DFT results

PBEsol+DMFT gives TiFe2Ga (Fm-3m) a long-time d-shell moment in the paramagnet (maximum over sites) of 0.590 Bohr magnetons, a maximum equal-time d-shell moment of 1.850 Bohr magnetons and a mass enhancement factor of 1.718.
PBEsol+DMFT predicts that PtNiSi (P4/nmm, tetragonal) has a long-time d-shell moment in the paramagnet (maximum over sites) of 0.019 Bohr magnetons, a maximum equal-time d-shell moment of 0.949 Bohr magnetons and a mass enhancement factor of 1.084.
PBEsol+DMFT gives Ni2In3Bi (Fmm2, orthorhombic) a long-time d-shell moment in the paramagnet (maximum over sites) of 0.065 Bohr magnetons, a maximum equal-time d-shell moment of 0.969 Bohr magnetons and a mass enhancement factor of 1.195.
PBEsol+DMFT predicts that Ca2Co2SiN (Immm, orthorhombic) (-1.5% (010) biaxial strain) has a long-time d-shell moment in the paramagnet (maximum over sites) of 0.208 Bohr magnetons, a maximum equal-time d-shell moment of 1.399 Bohr magnetons and a mass enhancement factor of 1.422.
PBEsol+DMFT predicts that CoAu5 (P4/mmm, tetragonal) has a long-time d-shell moment in the paramagnet (maximum over sites) of 1.798 Bohr magnetons and a maximum equal-time d-shell moment of 1.946 Bohr magnetons.
PBEsol+DMFT predicts that SnTaMoS6 (P3m1, trigonal) (pressure: 1.5 GPa) has a long-time d-shell moment in the paramagnet (maximum over sites) of 0.218 Bohr magnetons, a maximum equal-time d-shell moment of 1.845 Bohr magnetons and a mass enhancement factor of 1.086.
PBEsol+DMFT gives Nb2RuCo3Si4 (P-4m2) (at 15 GPa) a long-time d-shell moment in the paramagnet (maximum over sites) of 0.083 Bohr magnetons, a maximum equal-time d-shell moment of 1.724 Bohr magnetons and a mass enhancement factor of 1.162.
PBEsol+DMFT gives Lu2MnIr4As3 (P-4m2, tetragonal) (lattice fixed to that of La2MnIr4As3) a long-time d-shell moment in the paramagnet (maximum over sites) of 3.056 Bohr magnetons and a maximum equal-time d-shell moment of 3.328 Bohr magnetons.
PBEsol+DMFT gives PdCo6 (C2/m) a long-time d-shell moment in the paramagnet (maximum over sites) of 1.148 Bohr magnetons, a maximum equal-time d-shell moment of 1.734 Bohr magnetons and a mass enhancement factor of 2.816.
PBEsol+DMFT gives L12 Fe3Ga (uniaxial [111] strain of -0.75%) a long-time d-shell moment in the paramagnet (maximum over sites) of 1.639 Bohr magnetons and a maximum equal-time d-shell moment of 2.248 Bohr magnetons.
PBEsol+DMFT predicts that Nb3NiO8 (Cm, monoclinic) has a long-time d-shell moment in the paramagnet (maximum over sites) of 1.874 Bohr magnetons and a maximum equal-time d-shell moment of 1.915 Bohr magnetons.
PBEsol+DMFT predicts that IrNi (Pm-3m) has a long-time d-shell moment in the paramagnet (maximum over sites) of 0.108 Bohr magnetons, a maximum equal-time d-shell moment of 1.069 Bohr magnetons and a mass enhancement factor of 1.206.